transition-state theory on optB88-vdW//r2SCAN+rVV10 (no better than guessing on published processes) predicts that the initial uptake of tricarbonyl(trimethylenemethane)ruthenium after the inhibitor 1,3-dimethylimidazol-2-ylidene (100 Pa; a full layer wherever it stays) on bare Ru(0001) as against amorphous SiO2 with 4.1 × 10¹⁴ OH/cm² (precursor at 10 Pa) (remark: r2SCAN+rVV10 missed its lab check on sticking probabilities; first steps on ideal surfaces, not a film's selectivity; one patch of a glass that a learned potential made; the limits are for a further step that takes 1 s or no time; the reference surface relaxed to a lower form; the slab has a lower form; this approach missed its lab check on selectivity; uptake on Ru(0001) may be too low; uptake on SiO2 may be too high) has a lower limit of log10 of the uptake-rate ratio Ru(0001)/SiO2 at 150 °C of -39.3, a lower limit of log10 of the uptake-rate ratio Ru(0001)/SiO2 at 250 °C of -31.7, a lower limit of log10 of the uptake-rate ratio Ru(0001)/SiO2 at 350 °C of -26.6, an upper limit of the log10 uptake-rate ratio Ru(0001)/SiO2 at 150 °C of -38.1, an upper limit of the log10 uptake-rate ratio Ru(0001)/SiO2 at 250 °C of -28.3 and an upper limit of the log10 uptake-rate ratio Ru(0001)/SiO2 at 350 °C of -23.1.